Calculated properties

Compound; Symmetry; Case; Theory; Remark; Formation energy [eV]
Ca4Ir; Pm-3m; neutral vacancy on the Ir sublattice, 40-atom supercell, Ca-rich conditions; AM05; doubtful; -0.5
Al2TaNbO8; Cm; neutral O vacancy (site 6 of 8), 36-atom cell, from the pure elements; DFT-HSE06; -; 6.4